Computed values

revPBE gives cubic cobalt metal (Co) (#225) a net magnetic moment of 1.64 μB per atom. In the lab, Co (Fm-3m) shows a saturation moment per atom of 1.7 μB (fcc, bulk phase value).
GGA-PBE predicts that a hexagonal molybdenum monophosphide(11-20) slab (8.0 Å thick layer) has a density of states within about 0.2 eV of the Fermi level of 0.928 states/eV per atom.
GGA-PBEsol gives a trigonal ordered ZnSe0.5Te0.5(11-20) slab (#156) (4.1 Å thick layer) a surface energy of 0.26 J/m².
GGA-PBEsol predicts that the (110) surface plane of tetragonal germanium(IV) selenide (GeSe2) (#122) (12.9 Å thick layer) (remark: doubtful: it includes the strain energy of another functional's geometry) has a surface energy of 0.49 J/m².
GGA-PBEsol gives a tetragonal Mo2W(110) slab (#139) (11.1 Å thick layer) a work function of 4.68 eV.
GGA-PBE gives orthorhombic NbAu3Se2S2 (#35) (remark: doubtful) a mean electronic relative permittivity of 7.931.
DFT-LDA predicts that trigonal Co6TiSi3Ge3 (#156) (remark: doubtful: it includes the strain energy of another functional's geometry) has a formation energy of -0.55 eV per atom.
rev-vdW-DF2 predicts that trigonal MoSeTe (#156) has a volume of 22.8 Å³ per atom.